Within ωB97X-D3(BJ), the gas-phase silylation MoCl5 + Si2Cl6 → Mo(SiCl3)Cl4 + SiCl4 is found to have a Si-Cl distance (new bond, second product) of 2.02 Å, a Mayer bond order of the new Si-Cl bond in the second product of 1.25 and a partial atomic charge of silicon in the second product (Hirshfeld method) of 0.34 e.
Within ωB97X-V, an intermediate of the gas-phase ligand exchange NiCl2 + SiH2Cl2 → NiHCl + SiHCl3 (triplet, with both the old and the new bonds) is found to have a d(Si–Cl) for the bond formed by the reaction of 2.17 Å and a MBO of the Si–Cl bond that forms in the reaction of 0.87.